Within r2SCAN+rVV10 shifted to the HSE06 gap, PbSnH2Cl8 in No. 12 is found to have a direct absorption edge (α = 1 μm⁻¹) of 4.10 eV, a theoretical blueshift of the absorption onset from the bandgap of 0.13 eV, a direct absorption edge (α = 10 μm⁻¹) of 4.96 eV, a direct contribution to the absorption coefficient at 589 nm of 0.00 per μm and a photovoltaic efficiency limit of a 0.5 μm film from direct optical transitions of 0.0 %. Within r2SCAN shifted to the HSE06 gap, Lu2Ge2O7 (lutetium digermanate) in No. 12 is found to have a direct absorption edge (α = 1 μm⁻¹) of 5.82 eV, a theoretical blueshift of the absorption onset from the bandgap of 0.07 eV, a direct absorption edge (α = 10 μm⁻¹) of 6.82 eV, a direct contribution to the absorption coefficient at 589 nm of 0.00 per μm and a photovoltaic efficiency limit of a 0.5 μm film from direct optical transitions of 0.0 %. Within r2SCAN+rVV10 shifted to the HSE06 gap, ErOBr in No. 129 (remark: 4f levels left out) is found to have a direct absorption edge (α = 1 μm⁻¹) of 6.01 eV, a theoretical blueshift of the absorption onset from the bandgap of 0.43 eV, a direct absorption edge (α = 10 μm⁻¹) of 6.46 eV, a direct contribution to the absorption coefficient at 589 nm of 0.00 per μm and a photovoltaic efficiency limit of a 0.5 μm film from direct optical transitions of 0.0 %. Tl2ReCl4F2 in C2/m was studied in r2SCAN+rVV10 shifted to the HSE06 gap, where its direct absorption edge (α = 1 μm⁻¹) equals 2.86 eV, its theoretical blueshift of the absorption onset from the bandgap equals 0.16 eV, its direct absorption edge (α = 10 μm⁻¹) equals 4.41 eV, its direct contribution to the absorption coefficient at 589 nm equals 0.00 per μm and its photovoltaic efficiency limit of a 0.5 μm film from direct optical transitions equals 3.8 %. Within r2SCAN+rVV10 shifted to the HSE06 gap, CuSbF5 in No. 15 is found to have a direct absorption edge (α = 1 μm⁻¹) of 4.61 eV, a theoretical blueshift of the absorption onset from the bandgap of 0.09 eV, a direct absorption edge (α = 10 μm⁻¹) of 5.05 eV, a direct contribution to the absorption coefficient at 589 nm of 0.00 per μm and a photovoltaic efficiency limit of a 0.5 μm film from direct optical transitions of 0.0 %. C2H7NS in No. 9 was studied in r2SCAN+rVV10 shifted to the HSE06 gap, where its direct absorption edge (α = 1 μm⁻¹) equals 5.17 eV, its theoretical blueshift of the absorption onset from the bandgap equals 0.31 eV, its direct absorption edge (α = 10 μm⁻¹) equals 5.75 eV, its direct contribution to the absorption coefficient at 589 nm equals 0.00 per μm and its photovoltaic efficiency limit of a 0.5 μm film from direct optical transitions equals 0.0 %. Within r2SCAN+rVV10 shifted to the HSE06 gap, NaHgIF2 in No. 11 is found to have a direct absorption edge (α = 1 μm⁻¹) of 2.96 eV, a theoretical blueshift of the absorption onset from the bandgap of 0.16 eV, a direct absorption edge (α = 10 μm⁻¹) of 4.05 eV, a direct contribution to the absorption coefficient at 589 nm of 0.00 per μm and a photovoltaic efficiency limit of a 0.5 μm film from direct optical transitions of 5.4 %. Within r2SCAN+rVV10 shifted to the HSE06 gap, Sr(SH)2·2H2O in C2/m is found to have a direct absorption edge (α = 1 μm⁻¹) of 5.20 eV, a theoretical blueshift of the absorption onset from the bandgap of 0.24 eV, a direct absorption edge (α = 10 μm⁻¹) of 5.72 eV, a direct contribution to the absorption coefficient at 589 nm of 0.00 per μm and a photovoltaic efficiency limit of a 0.5 μm film from direct optical transitions of 0.0 %. C4H14N2O7S2Zn in No. 2 was studied in r2SCAN+rVV10 shifted to the HSE06 gap, where its direct absorption edge (α = 1 μm⁻¹) equals 6.30 eV, its theoretical blueshift of the absorption onset from the bandgap equals 0.04 eV, its direct absorption edge (α = 10 μm⁻¹) equals 6.43 eV, its direct contribution to the absorption coefficient at 589 nm equals 0.00 per μm and its photovoltaic efficiency limit of a 0.5 μm film from direct optical transitions equals 0.0 %. Within r2SCAN+rVV10 shifted to the HSE06 gap, CsRb2CaCl5 in No. 71 is found to have a direct absorption edge (α = 1 μm⁻¹) of 6.31 eV, a theoretical blueshift of the absorption onset from the bandgap of 0.25 eV, a direct absorption edge (α = 10 μm⁻¹) of 7.27 eV, a direct contribution to the absorption coefficient at 589 nm of 0.00 per μm and a photovoltaic efficiency limit of a 0.5 μm film from direct optical transitions of 0.0 %. Ho2Be2GeO7 in No. 113 was studied in r2SCAN shifted to the HSE06 gap (remark: 4f levels left out), where its direct absorption edge (α = 1 μm⁻¹) equals 6.35 eV, its theoretical blueshift of the absorption onset from the bandgap equals 0.01 eV, its direct absorption edge (α = 10 μm⁻¹) equals 7.16 eV, its direct contribution to the absorption coefficient at 589 nm equals 0.00 per μm and its photovoltaic efficiency limit of a 0.5 μm film from direct optical transitions equals 0.0 %. CsCeSiSe4 in No. 19 was studied in r2SCAN+rVV10 shifted to the HSE06 gap, where its direct absorption edge (α = 1 μm⁻¹) equals 3.17 eV, its theoretical blueshift of the absorption onset from the bandgap equals 0.10 eV, its direct absorption edge (α = 10 μm⁻¹) equals 5.11 eV, its direct contribution to the absorption coefficient at 589 nm equals 0.00 per μm and its photovoltaic efficiency limit of a 0.5 μm film from direct optical transitions equals 1.2 %. Ce(OH)2F in No. 11 was studied in r2SCAN+U shifted to the HSE06 gap, where its direct absorption edge (α = 1 μm⁻¹) equals 3.79 eV, its theoretical blueshift of the absorption onset from the bandgap equals 0.02 eV, its direct absorption edge (α = 10 μm⁻¹) equals 6.98 eV, its direct contribution to the absorption coefficient at 589 nm equals 0.00 per μm and its photovoltaic efficiency limit of a 0.5 μm film from direct optical transitions equals 0.2 %. Within r2SCAN+U shifted to the HSE06 gap, PbFe2O(BO3)2 in No. 155 is found to have a direct absorption edge (α = 1 μm⁻¹) of 4.11 eV, a theoretical blueshift of the absorption onset from the bandgap of 0.03 eV, a direct absorption edge (α = 10 μm⁻¹) of 4.66 eV, a direct contribution to the absorption coefficient at 589 nm of 0.00 per μm and a photovoltaic efficiency limit of a 0.5 μm film from direct optical transitions of 0.0 %. Within r2SCAN+U shifted to the HSE06 gap, HfMoO4 in No. 141 is found to have a direct absorption edge (α = 1 μm⁻¹) of 3.80 eV, a theoretical blueshift of the absorption onset from the bandgap of 0.67 eV, a direct absorption edge (α = 10 μm⁻¹) of 4.44 eV, a direct contribution to the absorption coefficient at 589 nm of 0.00 per μm and a photovoltaic efficiency limit of a 0.5 μm film from direct optical transitions of 0.3 %. K2IF5 in No. 2 was studied in r2SCAN shifted to the HSE06 gap, where its direct absorption edge (α = 1 μm⁻¹) equals 4.74 eV, its theoretical blueshift of the absorption onset from the bandgap equals 0.22 eV, its direct absorption edge (α = 10 μm⁻¹) equals 4.82 eV, its direct contribution to the absorption coefficient at 589 nm equals 0.00 per μm and its photovoltaic efficiency limit of a 0.5 μm film from direct optical transitions equals 0.0 %. InGeF5 in No. 12 was studied in r2SCAN+rVV10 shifted to the HSE06 gap, where its direct absorption edge (α = 1 μm⁻¹) equals 5.11 eV, its theoretical blueshift of the absorption onset from the bandgap equals 1.10 eV, its direct absorption edge (α = 10 μm⁻¹) equals 5.16 eV, its direct contribution to the absorption coefficient at 589 nm equals 0.00 per μm and its photovoltaic efficiency limit of a 0.5 μm film from direct optical transitions equals 0.0 %. Within r2SCAN+U+rVV10 shifted to the HSE06 gap, TlVCl3 in No. 194 is found to have a direct absorption edge (α = 1 μm⁻¹) of 3.69 eV, a theoretical blueshift of the absorption onset from the bandgap of 0.18 eV, a direct absorption edge (α = 10 μm⁻¹) of 5.00 eV, a direct contribution to the absorption coefficient at 589 nm of 0.00 per μm and a photovoltaic efficiency limit of a 0.5 μm film from direct optical transitions of 0.6 %. Tl2VF6 in C2/m was studied in r2SCAN+U shifted to the HSE06 gap, where its direct absorption edge (α = 1 μm⁻¹) equals 3.24 eV, its theoretical blueshift of the absorption onset from the bandgap equals 0.19 eV, its direct absorption edge (α = 10 μm⁻¹) equals 4.77 eV, its direct contribution to the absorption coefficient at 589 nm equals 0.00 per μm and its photovoltaic efficiency limit of a 0.5 μm film from direct optical transitions equals 0.9 %. Within r2SCAN+rVV10 shifted to the HSE06 gap, C19H16N2O2 in No. 2 is found to have a direct absorption edge (α = 1 μm⁻¹) of 3.52 eV, a theoretical blueshift of the absorption onset from the bandgap of 0.04 eV, a direct absorption edge (α = 10 μm⁻¹) of 3.73 eV, a direct contribution to the absorption coefficient at 589 nm of 0.00 per μm and a photovoltaic efficiency limit of a 0.5 μm film from direct optical transitions of 1.2 %. C17H18N2OS in P-1 was studied in r2SCAN+rVV10 shifted to the HSE06 gap, where its direct absorption edge (α = 1 μm⁻¹) equals 4.01 eV, its theoretical blueshift of the absorption onset from the bandgap equals 0.19 eV, its direct absorption edge (α = 10 μm⁻¹) equals 4.29 eV, its direct contribution to the absorption coefficient at 589 nm equals 0.00 per μm and its photovoltaic efficiency limit of a 0.5 μm film from direct optical transitions equals 0.0 %. SrMnOS in No. 36 was studied in r2SCAN shifted to the HSE06 gap, where its direct absorption edge (α = 1 μm⁻¹) equals 3.87 eV, its theoretical blueshift of the absorption onset from the bandgap equals 0.22 eV, its direct absorption edge (α = 10 μm⁻¹) equals 4.12 eV, its direct contribution to the absorption coefficient at 589 nm equals 0.00 per μm and its photovoltaic efficiency limit of a 0.5 μm film from direct optical transitions equals 0.2 %. Within r2SCAN+rVV10 shifted to the HSE06 gap, Na4BaCl6 in No. 63 is found to have a direct absorption edge (α = 1 μm⁻¹) of 6.66 eV, a theoretical blueshift of the absorption onset from the bandgap of 0.33 eV, a direct absorption edge (α = 10 μm⁻¹) of 7.13 eV, a direct contribution to the absorption coefficient at 589 nm of 0.00 per μm and a photovoltaic efficiency limit of a 0.5 μm film from direct optical transitions of 0.0 %. Within r2SCAN+rVV10 shifted to the HSE06 gap, Cs2CdTe2 in No. 72 is found to have a direct absorption edge (α = 1 μm⁻¹) of 2.91 eV, a theoretical blueshift of the absorption onset from the bandgap of 0.07 eV, a direct absorption edge (α = 10 μm⁻¹) of 3.35 eV, a direct contribution to the absorption coefficient at 589 nm of 0.00 per μm and a photovoltaic efficiency limit of a 0.5 μm film from direct optical transitions of 5.5 %.